DFT results

Q: What does DFT-PBEsol give for Al2Au3(100) (space group No. 62) (11.9 Å thick layer)?
A: The D(E) averaged from about 0.2 eV below to about 0.2 eV above EF is 0.356 states/eV per atom.

Task: estimate the DFT-PBEsol result for Pb5Co11 (space group No. 221).
Answer: D(E) averaged from about 0.4 eV below to about 0.4 eV above EF 1.278 states/eV per atom, DOS spin polarization near EF -62.80 %, maximum local spin moment 1.669 Bohr magnetons, E_MCA (positive: easy axis, negative: easy plane) 0.000 meV/atom, MAE density (easy axis if positive) 0.000 MJ/m³ and orbital magnetic moment of the most magnetic element 0.103 Bohr magnetons

Task: estimate the r²SCAN+D3(BJ) result for a neutral vacant tungsten site in WSSe (space group No. 58) (24-atom supercell).
Answer: average outward displacement of the defect's nearest neighbors 0.019 Å and largest host-atom relaxation distance 0.471 Å

Task: estimate the optB88-vdW result for a neutral Si vacancy in PtGaSi (space group P4/nmm) (24-atom cell, from the pure elements) (remark: doubtful: it includes the strain energy of another functional's geometry).
Answer: E_form 0.6 eV

Task: estimate the r²SCAN+D3(BJ)-ATM+SOC result for an atomically thin sheet of Nb3S4 (space group No. 164) (layer number N = 1).
Answer: D(E) averaged from about 0.2 eV below to about 0.2 eV above EF 0.259 states/eV per atom

Q: What does DFT-HSE06 give for neutral antisite bismuth on the gallium sublattice (12-fold site) in BiGa5Sr5 (space group No. 187) (33-site supercell, all Δμ = 0 relative to the elemental phases) (remark: doubtful: it includes the strain energy of another functional's geometry)?
A: The E_form is 0.9 eV.

Q: What does HISS give for Pd2Nb3(101) (space group No. 139) (8.3 Å thick layer)?
A: The vacuum work function is 4.2 eV.

Q: What does r²SCAN+rVV10 give for neutral antisite cobalt on the silicon sublattice in CoTaSi (space group No. 62) (24-atom supercell)?
A: The D(E) averaged from about 0.4 eV below to about 0.4 eV above EF is 0.535 states/eV per atom.

Task: estimate the DFT-HSE06 result for a neutral vacant cadmium site in Ca2CdSbBi (space group No. 36) (30-site supercell, all Δμ = 0 relative to the elemental phases) (remark: doubtful: it includes the strain energy of another functional's geometry).
Answer: E_form 1.7 eV

Q: What does DFT (LDA) give for an atomically thin sheet of NiSeS (space group No. 166) (layer number N = 1)?
A: The D(E) averaged from about 0.2 eV below to about 0.2 eV above EF is 0.428 states/eV per atom.

Task: estimate the WC result for Sr2ZnAsBi (space group No. 36).
Answer: volume per atom 30 A^3/atom

Task: estimate the SOGGA11 result for ordered SrCuSc0.5Al0.5N (space group No. 74) (remark: doubtful: it includes the strain energy of another functional's geometry).
Answer: formation enthalpy -0.3 eV atom⁻¹